First-principles data

Crystal  Symmetry  Case  Theory  Remark  Result
the reaction Mo(NH2)Cp2* → Mo(NH2)(Cp)* + (Cp)* on Mo/N-terminated β-Mo2N(001)  -  -  rev-vdW-DF2  -  Mo-C distance in the transition state (breaking bond) 2.61 Å; magnitude of the transition state's imaginary frequency (rigid slab) 103 cm-1; net Bader charge on the adsorbate in the transition state -1.07 e; zero-point correction to the forward barrier -0.06 eV
amorphous SiO2 with 1.4 × 10¹⁴ free OH groups/cm²  -  etch step (*O)3Si(OH) + HF(g) + H2O(g) → (*O)2SiF(OH) + *OH + H2O(g) (HF breaking the Si-O back bond, with H2O as the proton's relay), reacting Si initially has O nearest neighbors at 1.62, 1.63, 1.65 and 1.66 Å and loses its bond to the one at 1.66 Å, 1.45 nm² cell  transition-state theory on HSE06-D3(BJ)//r2SCAN+rVV10  r2SCAN+rVV10 missed its lab check on barriers; a lower adsorbed state, with the proton already passed, may exist; one patch of a glass that a learned potential made; one site of one small amorphous model; the surface is metastable, as it has a lower form  log10 of the rate constant of crossing the barrier in s⁻¹ (from the adsorbed state, 25 °C) 1.3; log10 of the rate constant of crossing the barrier in s⁻¹ (from the adsorbed state, 250 °C) 5.8; log10 of the rate constant of crossing the barrier in s⁻¹ (from the adsorbed state, 600 °C) 8.2
amorphous In-Ga-Zn oxide (In:Ga:Zn = 1:3:2)  -  O atom (of a hydroxyl; neighbours Zn at 2.08 Å (which has 5 O), In at 2.27 Å (6 O), In at 2.32 Å (6 O); H at 0.971 Å; 0.97 Å from the defect) at interstitial H (charge +1; as a hydroxyl; nearest metals Zn at 2.4 Å, In at 2.5 Å, In at 2.8 Å, Ga at 2.9 Å and Zn at 2.9 Å)  DFT (r2SCAN)  not checked against measurements; a learned potential made the glass; without the cell's charged background, about 0.2 eV higher per unit of positive charge; with the core hole its sign may differ  initial-state O 1s binding-energy shift (relative to its element's mean in the defect-free film) 1.02 eV; initial-state O 1s binding-energy shift (relative to the same atom without the defect) 1.68 eV
gaseous NbO(NH2)2⁻  -  singlet, anion of: diamidooxoniobium  ωB97X-D3(BJ)  -  Nb-O distance 1.719 Å; Nb-N distance (center to ligand) 2.032 Å; N-Nb-N angle 133 degrees; smallest N-Nb-O angle 113 degrees; largest N-Nb-O angle 114 degrees
GaN (gallium nitride)  -  Ge_Ga–V_Ga complex, q = -1, S = 1/2, approximate Cs symmetry  hybrid DFT (HSE06)  -  net spin on all the Ga atoms -0.02 electrons; net spin on all the Ge atoms 0.00 electrons; net spin on all the N atoms 1.02 electrons
3C-silicon carbide  #216  point defect V_C, ground-state structure at each charge state q  DD-r2SCAN  not checked against measurements  transition level above valence band (+2/+1) 1.82 eV; pressure coefficient of the transition level's height above the valence band (+2/+1) -5 meV/GPa; pressure coefficient of the transition level's depth below the conduction band (+2/+1) 3 meV/GPa
amorphous InGaZnO4 with a low mass density of 5.24 g cm⁻³  -  In atom (neighbours O at 2.02, 2.06, 2.14, 2.18 and 2.31 Å; nearest metal Ga at 3.02 Å; 4.73 Å from the defect) at an O vacancy (charge +1; the missing O was bonded to 2 Ga and 1 Zn; nearest metals Ga at 1.8 Å, Zn at 2.1 Å, Ga at 2.7 Å, Zn at 3.1 Å and Zn at 3.6 Å)  DFT (r2SCAN)  a learned potential made the glass; this form is never the stable one in HSE06  net s spin on the atom (in its PAW sphere) 0.002 electrons; net p spin on the atom (in its PAW sphere) 0.001 electrons; net d spin on the atom (in its PAW sphere) 0.001 electrons
the aqueous cleavage of the Si-Si bond of Si(SiH3)(OH)2-SiH3 (a cluster model of silicon) by NH2O⁻  -  3 further explicit waters, etchant at 1 mol/L, associative path  DLPNO-CCSD(T)/CBS//B3LYP-D4 plus ωB97M-V/SMD solvation  this method missed its lab check; the change with temperature is unreliable  log10 of the Eyring rate per bond in s⁻¹ (80 °C, 1 mol/L of etchant) 7.2
Cu(CH3NC(CH3)NCH2) adspecies on (111)-oriented Cu  -  -  rev-vdW-DF2  -  net Bader charge on the adsorbate -0.39 e; work function change on adsorption (one adsorbate per 0.9 nm²) -1.24 eV; highest harmonic wavenumber of the adsorbate 3059 cm-1
interstitial H atom close to the interface between SiO2 and 4H-SiC(1-100)  -  within amorphous SiO2, 0.9 Å off interface 1, attached to 1 O in charge state q = +1, to 1 O in charge state q = -1  DFT (r2SCAN)  one site in one model; a metastable level in HSE06; the H stays a proton, with its electrons on the stack's own atoms; the same calculation in HSE06 missed its lab check  transition level above valence band of 4H-SiC (+1/0) 1.08 eV; transition level above valence band of 4H-SiC (0/-1) 1.27 eV
Ta at the Σ5 (310)[001] symmetric tilt grain boundary in fcc Rh  -  one solute atom per 0.91 nm²  DFT (r2SCAN)  only its sign was checked against measurements  Rice-Wang change in the work of separation per solute atom (negative if embrittling) (solute at its most stable site on either fracture surface) -0.15 eV; change in the work of separation per area (solute at its most stable site on either fracture surface) -0.03 J/m²
D024 TiNi3  -  r2SCAN-relaxed structure  LAK  -  mean Fermi velocity 3.66 ×10⁵ m/s
the reaction AlH(CH3)2Cl* + Ti(CH3)Cl2* → Al(CH3)2Cl* + TiH(CH3)Cl2* on Al-terminated γ-TiAl(110)  -  -  harmonic transition-state theory on r2SCAN+rVV10//rev-vdW-DF2  the same calculation in rev-vdW-DF2 missed its lab check on barriers; the saddle is only one stage's, and another may be higher; the barrier may be far too high, as the path may not begin at the reactant's lowest pose; the path may not begin at the reactant's pose; DFT didn't follow the whole path; the slab's lower magnetic state isn't used  log10 of the backward rate constant in s⁻¹ (300 °C, per site at unit coverages) 5.0
the reaction CH2C* → CH2* + C* on Al-terminated RuAl(100)  -  -  optB88-vdW//rev-vdW-DF2  not checked against measurements  reaction energy (each species adsorbed separately) 0.39 eV
decomposition of surface-bound CH3CH to surface-bound CH3 and CH on silicon-terminated tetragonal MoSi2(112)  -  -  optB88-vdW//rev-vdW-DF2  the same calculation in rev-vdW-DF2 missed its lab check  activation barrier from the adsorbed reactant 1.81 eV
SiH2OC(CH3)(CHC(CH3)(O))* → acac* + SiH2* on Ir(111)  -  acac: acetylacetonate  r2SCAN+rVV10//rev-vdW-DF2  not checked against measurements; a pose with a barely broken bond is lower  reaction energy (each species adsorbed separately) 0.15 eV
amorphous Ga-Zn oxide (Ga:Zn = 1:1)  -  O atom (bonded to 3 Zn; 2.93 Å from the defect) at an O vacancy holding one H (charge +1; as H on metal; the missing O was bonded to 1 Ga and 3 Zn; nearest metals Zn at 1.7 Å, Zn at 1.8 Å, Zn at 2.6 Å, Ga at 3.2 Å and Ga at 3.2 Å)  DFT (r2SCAN)  not checked against measurements; a learned potential made the glass; includes a lasting rearrangement of the glass; without the cell's charged background, about 0.2 eV higher per unit of positive charge; with the core hole its sign may differ  initial-state O 1s binding-energy shift (relative to its element's mean in the defect-free film) -0.47 eV; initial-state O 1s binding-energy shift (relative to the same atom without the defect) -0.05 eV
diamond-cubic Ge  Fd-3m  Si on Ge's site, neutral  DFT-PBEsol  the host's gap nearly or wholly closes in this functional  stretching force constant between Si and Ge (the 4 nearest Ge) 6.7 eV/Å²
reactant complex of the gas-phase reaction Al(CH3CH(CH3)O)(CH3)2 + Si(OCH3)(OSiH3)3 → Al(OSi(OSiH3)3)(CH3)2 + CH3CH(CH3)OCH3  -  singlet; second reactant: a molecular model of a methoxy group; surface modeled: silica  PW6B95-D3(BJ)//ωB97X-D3(BJ)  not checked against measurements  enthalpy at 298 K relative to the separated reactants -109.2 kJ/mol
dissociation of adsorbed OH into adsorbed H and O on Si-terminated CoSi2(111)  -  -  optB88-vdW//rev-vdW-DF2  not checked against measurements  reaction energy (each species adsorbed separately) 0.21 eV
a-In-Ga-Zn-O (In:Ga:Zn = 1:3:6) containing an F_i defect  -  site of a twofold-coordinated fluoride anion at charge -1, F–Ga and F–Zn distances of 1.99 and 2.00 Å respectively, Fermi energy at the conduction band edge, with respect to ½F2  DD-PBE0  a learned potential made the glass; not checked against measurements; one site in one model  formation energy (charge -1) -3.78 eV
amorphous Al2O3 film surface with an areal OH density of 7.2/nm²  -  reaction O-[C3H9Si]* + Mo(MeCp)(CO)2(NO) → O-Mo(CO)2(NO)* + [C3H9Si]MeCp (Mo(MeCp)(CO)2(NO) = dicarbonyl(methylcyclopentadienyl)(nitrosyl)molybdenum) at a full inhibitor layer of (dimethylamino)trimethylsilane (bound by SiMe3(NMe2) + H* → SiC3H9* + C2H7N; 2.7 per nm²), lateral cell area 1.11 nm², under 10 Pa of gas  transition-state theory on optB88-vdW//r2SCAN+rVV10  not checked against measurements; one patch of a glass that a learned potential made; the slab has a lower form; with estimated vibrations  log10 of the net rate per site in s⁻¹, ignoring competing reactions (150 °C) -31.3; log10 of the net rate per site in s⁻¹, ignoring competing reactions (250 °C) -25.9; log10 of the net rate per site in s⁻¹, ignoring competing reactions (350 °C) -22.1
CH3NCH2CHN(CH3)CH3 adsorbed on Ni/Si-terminated NiSi(111)  -  -  rev-vdW-DF2  this method missed its lab check  formation energy (against CH4(g), NH3(g) and H2(g)) 3.20 eV
amorphous In-Ga-Zn-O (In:Ga:Zn = 1:1:4)  -  Zn atom (neighbours O at 1.91, 1.91, 1.93 and 2.13 Å; nearest metal Zn at 2.71 Å), melt-quench model no. 4, without defects  DFT (r2SCAN)  not checked against measurements; a learned potential made the glass  initial-state Zn 1s binding-energy shift (relative to its element's mean in the defect-free film) 0.07 eV